Calculated properties

scalar-relativistic MP2 run on Ir + Pb system (two neutral atoms in free space), ΔE = E_pair − ΣE_atom, lowest electronic state identified (remark: not checked against measurements) finished: interatomic potential at 0.45 Å = 8221.9 eV, interatomic potential at 1 Å = 376.1 eV, interatomic potential at 1.1 Å = 240.9 eV